| compound | symmetry | case | method | remark | total magnetic moment per atom [μB per atom] | experiment |
|---|---|---|---|---|---|---|
| ilmenite-type MnSnO₃ | - | biaxial ε_∥ = -1.5%, (0001) plane | mBJ | - | 0.00 | - |
| CrWN₂ | No. 187 | under biaxial strain of -1.5% in the (0001) plane, other dimensions fixed | GGA-PBEsol | - | 0.01 | - |
| TaW₂Fe₉ | No. 166 | - | GGA-PBE | - | 0.48 | - |
| TiV2NbO8 | Cmmm | - | vdW-DF-cx | - | 0.25 | - |
| Sr₂TiMnO₆ | No. 123 | in the unit cell of Ca₂TiMnO₆ | DFT-LDA | - | 0.30 | - |
| hcp Co | - | under biaxial strain of +1.6% in the (0001) plane, other dimensions fixed | WC | - | 1.62 | unstrained Co (P63/mmc): saturation moment per atom = 1.7 μB (0 K) |
| MnFe2Ir4Ni5 | Pmmm | on the lattice of MnFe2Co4Ni5 | GGA-PBEsol | - | 0.67 | - |
| Mn₃NiP | No. 123 | - | GGA-PBE | not the ground state | 1.85 | - |
| PrBi₂O₄I | No. 123 | external pressure of 12 GPa | HSE | - | 0.25 | - |
| CuCrO₂ | No. 12 | external pressure of 10 GPa | RPBE | - | 0.00 | - |
| Cr2SeTe | P4mm | on the lattice of Mn2SeTe | DFT-LDA | - | 0.17 | - |
| CsFeS₂ | No. 71 | +1.5% axial strain in the [010] direction | r²SCAN | - | 0.00 | - |
| Ag₃Co | No. 44 | - | GGA-PBEsol | - | 0.40 | - |
| beta-Mn₂V₂O₇ | - | -2.4% axial strain in the [010] direction | SCAN | - | 0.91 | - |
| MnCoNi₆ | No. 123 | -2% axial strain in the [110] direction | GGA-PBEsol | - | 1.07 | - |
| LiFeS₂O₈ | No. 12 | external pressure of 6 GPa | PBEsol0 | - | 0.42 | - |